compound, symmetry, system, method, remark, isotropic ¹⁴N hyperfine coupling a [MHz], axial ¹⁴N hyperfine coupling b (A∥ = a + 2b) [MHz], quadrupole coupling eQVzz/h of ¹⁴N [MHz], net spin on the atom (in its Voronoi cell) [electrons]
wurtzite AlN, P63mc, "Y on Al's site next to a vacancy of Al, charge -1, spin 1, about Cs symmetry, nucleus: N with 3 Al at 1.86 to 1.88 Å, with the most spin, mean of 2 alike", PBEsol on HSE06 geometries, -, 10.7, 14.2, 3.95, 0.633
c-BN, -, "carbon–vacancy complex (CN–VN), charge +1, spin 1/2, about Cs symmetry, nucleus: N with 4 B at 1.56 to 1.57 Å, 6.64 Å from the atom with the most spin", PBEsol on HSE06 geometries, -, 2.12, 0.42, -0.05, 0.007
GaN, -, "indium–fluorine complex (In_Ga–F_i), charge 0, spin 1/2, about C1 symmetry, nucleus: N with 4 Ga at 1.93 to 1.95 Å, 2.77 Å from the atom with the most spin", PBEsol on HSE06 geometries, this charge is never the stable one, 8.10, 3.35, -0.23, 0.063